Calculated properties

With HSE06 on r2SCAN+rVV10 geometries, we obtain for tetragonal (P42/nmc) HfO2 with N on 3.12% of the anion sites and compensating vacancies on 1.56% of the O sites (clamped to the polar phase's (111) plane at -2% biaxial strain, in its own lowest orientation, Hf32O61N2 cell) (remark: not checked against measurements; the tetragonal cell is distorted, and is tetragonal only on average) a highest occupied electronic level measured from that of the polar Pca2_1 film, with energies lined up at the anions of 0.26 eV and a CBM position referenced to the CBM of the polar Pca21 film, using anion alignment of 0.70 eV.

Calculations on antipolar orthorhombic (Pbca) Hf0.5Zr0.5O2 doped with 6.25 cat.% Mg, charge-compensated by oxygen vacancies on 3.12% of the O sites (polar-phase (001) in-plane lattice, ε∥ = -2%, this phase in its lowest-energy epitaxial orientation, single quasirandom Hf15Zr15Mg2O62 supercell) with HSE06 on r2SCAN+rVV10 geometries (remark: not checked against measurements) yield a highest occupied electronic level measured from that of the polar Pca2_1 film, with energies lined up at the anions of -0.08 eV and a CBM position referenced to the CBM of the polar Pca21 film, using anion alignment of -0.21 eV.

With HSE06 on r2SCAN+rVV10 geometries, we obtain for polar orthorhombic (Pca21) HfO2 with Al on 12.5% of the cation sites and compensating vacancies on 3.12% of the O sites (clamped to the polar phase's (111) plane at -2% biaxial strain, in its own lowest orientation, one quasi-random Hf28Al4O62 cell) (remark: not checked against measurements; a more distorted form of the stress-free polar phase is lower) a highest occupied electronic level measured from that of the polar Pca2_1 film, with energies lined up at the anions of 0.00 eV and a CBM position referenced to the CBM of the polar Pca21 film, using anion alignment of 0.00 eV.

With HSE06 on r2SCAN+rVV10 geometries, we obtain for La/Nb co-substituted ZrO2 (monoclinic, P21/c) with cation fractions of 6.25% and 6.25%, respectively (polar-phase (001) in-plane lattice, ε∥ = 0%, this phase in its lowest-energy epitaxial orientation, single quasirandom Zr28La2Nb2O64 supercell) (remark: not checked against measurements) a highest occupied electronic level measured from that of the polar Pca2_1 film, with energies lined up at the anions of -0.04 eV and a CBM position referenced to the CBM of the polar Pca21 film, using anion alignment of -0.06 eV.

Calculations on Pca2₁ HfO2 with 6.25% Y on cation sites, compensated by vacancies on 1.56% of O sites (polar-phase (111) in-plane lattice, ε∥ = +1%, this phase in its lowest-energy epitaxial orientation, single quasirandom Hf30Y2O63 supercell) with HSE06 on r2SCAN+rVV10 geometries (remark: not checked against measurements) yield a highest occupied electronic level measured from that of the polar Pca2_1 film, with energies lined up at the anions of 0.00 eV and a CBM position referenced to the CBM of the polar Pca21 film, using anion alignment of 0.00 eV.

Calculations on Pca2₁ Hf0.5Zr0.5O2 with 6.25% Er on cation sites, compensated by vacancies on 1.56% of O sites (polar-phase (001) in-plane lattice, ε∥ = -2%, this phase in its lowest-energy epitaxial orientation, single quasirandom Hf15Zr15Er2O63 supercell) with HSE06 on r2SCAN+rVV10 geometries (remark: not checked against measurements; 4f levels left out) yield a highest occupied electronic level measured from that of the polar Pca2_1 film, with energies lined up at the anions of -0.07 eV and a CBM position referenced to the CBM of the polar Pca21 film, using anion alignment of -0.04 eV.

With HSE06 on r2SCAN+rVV10 geometries, we obtain for La-doped tetragonal (P42/nmc) ZrO2 with La on 6.25% of cation sites and compensating vacancies on 1.56% of O sites (polar-phase (001) in-plane lattice, ε∥ = -1%, this phase in its lowest-energy epitaxial orientation, single quasirandom Zr30La2O63 supercell) (remark: not checked against measurements) a highest occupied electronic level measured from that of the polar Pca2_1 film, with energies lined up at the anions of -0.05 eV and a CBM position referenced to the CBM of the polar Pca21 film, using anion alignment of 0.49 eV.

With HSE06 on r2SCAN+rVV10 geometries, we obtain for Hf0.5Zr0.5O2 in space group Pca2₁ (No. 29) (polar-phase (011) in-plane lattice, ε∥ = -3%, this phase in its lowest-energy epitaxial orientation, single quasirandom Hf16Zr16O64 supercell) (remark: not checked against measurements) a highest occupied electronic level measured from that of the polar Pca2_1 film, with energies lined up at the anions of 0.00 eV and a CBM position referenced to the CBM of the polar Pca21 film, using anion alignment of 0.00 eV.

Calculations on P42/nmc tetragonal HfO2 containing 6.25% yttrium and 6.25% niobium on the metal sites (polar-phase (001) in-plane lattice, ε∥ = -2%, this phase in its lowest-energy epitaxial orientation, single quasirandom Hf28Y2Nb2O64 supercell) with HSE06 on r2SCAN+rVV10 geometries (remark: not checked against measurements; the tetragonal cell is distorted, and is tetragonal only on average) yield a highest occupied electronic level measured from that of the polar Pca2_1 film, with energies lined up at the anions of -0.13 eV and a CBM position referenced to the CBM of the polar Pca21 film, using anion alignment of 0.08 eV.

Calculations on Pca2₁ HfO2 with 6.25% Lu on cation sites, compensated by vacancies on 1.56% of O sites (polar-phase (001) in-plane lattice, ε∥ = -2%, this phase in its lowest-energy epitaxial orientation, single quasirandom Hf30Lu2O63 supercell) with HSE06 on r2SCAN+rVV10 geometries (remark: not checked against measurements) yield a highest occupied electronic level measured from that of the polar Pca2_1 film, with energies lined up at the anions of -0.09 eV and a CBM position referenced to the CBM of the polar Pca21 film, using anion alignment of -0.03 eV.

With HSE06 on r2SCAN+rVV10 geometries, we obtain for antipolar orthorhombic (Pbca) Hf0.5Zr0.5O2 doped with 3.12 cat.% Sr, charge-compensated by oxygen vacancies on 1.56% of the O sites (polar-phase (001) in-plane lattice, ε∥ = +1%, this phase in its lowest-energy epitaxial orientation, single quasirandom Zr16Hf15SrO63 supercell) (remark: not checked against measurements) a highest occupied electronic level measured from that of the polar Pca2_1 film, with energies lined up at the anions of -0.11 eV and a CBM position referenced to the CBM of the polar Pca21 film, using anion alignment of 0.36 eV.

With HSE06 on r2SCAN+rVV10 geometries, we obtain for Y-doped tetragonal (P42/nmc) ZrO2 with Y on 12.5% of cation sites and compensating vacancies on 3.12% of O sites (polar-phase (001) in-plane lattice, ε∥ = -2%, this phase in its lowest-energy epitaxial orientation, single quasirandom Zr28Y4O62 supercell) (remark: not checked against measurements; a more distorted form of the stress-free polar phase is lower) a highest occupied electronic level measured from that of the polar Pca2_1 film, with energies lined up at the anions of -0.09 eV and a CBM position referenced to the CBM of the polar Pca21 film, using anion alignment of 0.41 eV.

Calculations on tetragonal (P42/nmc) ZrO2 (clamped to the polar phase's (101) plane at -2% biaxial strain, in its own lowest orientation) with HSE06 on r2SCAN+rVV10 geometries (remark: not checked against measurements) yield a highest occupied electronic level measured from that of the polar Pca2_1 film, with energies lined up at the anions of -0.11 eV and a CBM position referenced to the CBM of the polar Pca21 film, using anion alignment of 0.11 eV.

With HSE06 on r2SCAN+rVV10 geometries, we obtain for Pca2₁ HfO2 with 12.5% Sc on cation sites, compensated by vacancies on 3.12% of O sites (polar-phase (001) in-plane lattice, ε∥ = 0%, this phase in its lowest-energy epitaxial orientation, single quasirandom Hf28Sc4O62 supercell) (remark: not checked against measurements) a highest occupied electronic level measured from that of the polar Pca2_1 film, with energies lined up at the anions of 0.00 eV and a CBM position referenced to the CBM of the polar Pca21 film, using anion alignment of 0.00 eV.